DFT results

[r2SCAN] Mg₁₉SbCN₉S₂ in P6₃/mmc, #194: bulk modulus K = 99 GPa
[r2SCAN] YFeIr in Imma, #74: bulk modulus K = 150 GPa
[r2SCAN] ReCN in P-6m2: bulk modulus K = 383 GPa
[r2SCAN] TiNb₄Te₂S₆ in P1̄, #2: bulk modulus K = 77 GPa